Computed values

- bare Rh(111), Al atom (bonded to H and 2 C, and to 3 Rh of the surface) of intact adsorbed AlHMe2, coverage 1.01 per nm²: r2SCAN ΔSCF on r2SCAN+rVV10 geometries (remark: not checked against measurements; at best metastable, as a reacted form is lower) core-level Al 2p3/2 binding-energy shift (relative to Al bonded to H and 2 C in gaseous AlHMe2, after adding the adsorbate-free surface's work function) -1.86 eV, initial-state part of the Al 2p3/2 shift (relative to Al bonded to H and 2 C in gaseous AlHMe2, after adding the adsorbate-free surface's work function) 1.34 eV, final-state (screening) part of the Al 2p3/2 shift (relative to Al bonded to H and 2 C in gaseous AlHMe2, after adding the adsorbate-free surface's work function) -3.20 eV
- Ge(100)-2×1 saturated with one OH and one H per dimer (OH groups aligned on one side of the row), band of the C-C stretch of CH3 bonded to C (mixed with the N-C stretch of CH3 bonded to N; the higher in wavenumber of 2 such; one mode per cell) at the reacting site after the step O-H* + Hf(NEtMe)4 → O-Hf(NEtMe)3* + HNEtMe, slab model with a cell area of 1.3 nm²: PBEsol (remark: the product may have lower forms) mean length of the stretching bonds 1.514 Å
- Cu at the Σ7(321)[-111] symmetric tilt GB in bcc Mo, substitutional solute on the Mo site, 5.38 atoms nm⁻²: PBEsol + Landauer transport (remark: the same calculation in r2SCAN missed its lab check on pure metals' clean boundaries; may not be converged) specific resistance added to the clean boundary's 0.232 fΩ m², specific resistance 0.970 fΩ m², mean electron reflection probability 54.5 %, Landauer conductance per area 0.5614 ×10¹⁵ S/m²
- amorphous multicomponent oxide with In, Ga and Zn cations in a mole ratio of 1:3:6, Zn atom (bonded to 4 O; 3.28 Å from the defect) at interstitial H (charge -1; as H on metal; nearest metals Ga at 1.6 Å, Ga at 2.3 Å, Zn at 2.6 Å, Zn at 3.1 Å and Zn at 3.3 Å): r2SCAN (remark: such values missed their lab check; a learned potential made the glass; usually not the lowest form at this charge) quadrupole coupling C_Q of ⁶⁷Zn -11.6 MHz, field-gradient asymmetry η 0.70
- gas-phase dissociative electron attachment e⁻ + InCl(NMe2) → InCl + NMe2⁻: ωB97M-V//ωB97X-D3(BJ) (remark: not checked against measurements) thermochemical threshold energy at 0 K 0.04 eV
- wurtzite aluminum nitride (P6_3mc), V_{N}-O_{N} complex, charge +1, spin 1/2, about Cs symmetry, nucleus: Al with 2 N at 1.88 Å and 1 O at 1.99 Å, with the most spin: DD-PBE0 on HSE06 geometries (remark: the isotropic part lacks core polarization) isotropic ²⁷Al hyperfine coupling a 410 MHz, axial ²⁷Al hyperfine coupling b (A∥ = a + 2b) 20.5 MHz
- gas-phase reaction AlClF2 → AlF2 + Cl: r2SCAN-D4//PBE0-D3(BJ) (remark: not checked against measurements) reaction enthalpy at 298 K 477.6 kJ/mol
- surface reaction SiH3* → SiH2* + H* on the Ni-terminated δ-Ni2Si(100) surface (axes b < a < c): rev-vdW-DF2 (remark: this method missed its lab check) activation barrier from the adsorbed reactant 0.37 eV